Calculated properties

1. hafnium zirconium selenide HfZrSe4 (space group C2/m, No. 12), 2D form, number of layers: 2: PET-OMAD-S+D3(BJ) (machine-learned potential) cleavage energy Ecl 0.78 J/m2
2. SiC (space group Cmmm), neutral C-on-Si antisite, 28-atom cell, C-rich: LDA (remark: doubtful: it includes the strain energy of another functional's geometry) energy of formation 2.49 eV
3. yttrium scandium indium nitride YScInN3 (space group Imm2, No. 44), In-site Ti (Ti_In), 1-in-5 doping, with -1% equibiaxial strain parallel to (100): PBE a-axis lattice constant 3.311 Å, cell length b 3.347 Å, cell parameter along the c axis 14.03 Å, mean dopant-site bond length (CN = 6) 2.234 Å, volume change per atom -0.486 %
4. TiSi (space group Cmmm), neutral Ti vacancy, 32-atom cell: PBEsol mean radial displacement of the defect's first coordination shell (positive outward) -0.059 Å, maximum displacement of a host atom from its unrelaxed position 0.145 Å
5. (111) Au surface (space group Fm-3m, No. 225), 14.4 Å thick: WC DOS within ~0.2 eV of EF 0.304 states/eV per atom
6. litharge (PbO), 2D form, number of layers: 5: rev-vdW-DF2 electron affinity χ 2.85 eV
7. (11-20) intermetallic Au2AgSn surface (space group P-6m2, No. 187), 4.2 Å thick: PBEsol work function φ 4.47 eV
8. (11-20) W2TiCN2 surface (space group P-6m2, No. 187), 7.2 Å thick: r2SCAN DOS within ~0.2 eV of EF 0.521 states/eV per atom
9. Ge3Si (space group Imm2): SevenNet-0 (machine-learned potential) atomic volume 22.8 Å^3/atom
10. alpha-CsCl (space group Pm-3m), (110) surface, 5.6 Å film: PBE+D4 electron affinity χ 1.10 eV
11. silver indium telluride AgInTe2 (space group R3m, No. 160), (11-20) face, 4.7 Å thick: PBE surface formation energy 0.14 J/m2
12. Cr2Se2Te (space group R3m), sheet, 3 layers: rev-vdW-DF2 net magnetization 1.20 μ_B/atom